| Compound | Symmetry | Case | Functional | Result |
|---|---|---|---|---|
| ordered Ga0.125Al0.875N | Cm | Li_Al center, ordered alloy, Wyckoff position 2a, coordinated by 4 N at an average distance of 1.90 Å | DFT (r2SCAN) | net atomic charge of Li from Bader analysis, defect charge state -2 0.87 e |
| 2H-MoSe2 | - | Li_i center | r2SCAN+rVV10 | net atomic charge of Li from Bader analysis, defect charge state +1 0.89 e |